Simulation summary

At the DFT-PBE level, NiAg₃Al₃ (space group Cm) shows a volume per atom of 16 Å³/atom. At the SCAN level, ordered MgS₀.₅Se₀.₅ (space group P-4m2) shows a calculated energy gap of 3.4 eV.